crystal  system  theory  remark  shortest Al–O separation, defect charge +3 [angstrom]  shortest Al–O separation, defect charge +1 [angstrom]
cubic La2O3  Al interstitial defect (Al_i)  hybrid DFT (HSE06)  this charge state isn't settled  1.76  1.81